Q: What does optB88-vdW give for the (10-10) surface of La3NiIn3Ge2 [P-62m] (6.5 Å film)?
A: The DOS within ~0.2 eV of E_F is 0.544 states/eV per atom.

Q: What does PET-OMAD-S (machine-learned potential) give for a neutral Pd-on-Sn antisite in Pd4NiCuSn2 [Pmmm] (32-atom cell, from the pure elements)?
A: The defect formation enthalpy ΔH_f is 1.16 eV.

Task: estimate the DFT (r2SCAN) result for ScRh4 [I4/m].
Answer: unit-cell edge length a 6.119 Å, c-axis length 3.922 Å, mass density 10.32 g/cc, ⟨d_NN⟩ 2.654 Å and shortest interatomic contact 2.638 Å

Q: What does optB88-vdW give for a neutral Pt antisite on the W site in W₂Mo₇Pt₃ [Pm] (24-atom cell, μ_i = μ_i(pure element)) (remark: doubtful: it includes the strain energy of another functional's geometry)?
A: The defect formation enthalpy ΔH_f is -0.86 eV.